First-principles data

Q: What does WC give for IrRu3 (space group No. 194)?
A: The electronic density of states near the Fermi level (within about 0.2 eV) is 0.863 states/eV per atom.

Q: What does PBEsol give for S2SeY2 (space group No. 12)?
A: The longitudinal acoustic velocity (polycrystalline average) is 4.707 km s⁻¹, the polycrystalline shear wave velocity is 2.763 km s⁻¹ and the elastic Debye temperature θD is 308.1 K.

Q: What does BEEF-vdW give for Cd4Cu (space group No. 139) (at the lattice parameters of Au4Cu)?
A: The electronic density of states near the Fermi level (within about 0.2 eV) is 0.342 states/eV per atom.

Task: estimate the PET-OMat-S (machine-learned potential) result for V4MnOs5 (space group Amm2).
Answer: polycrystalline shear wave velocity 2.767 km s⁻¹ and elastic Debye temperature θD 382.7 K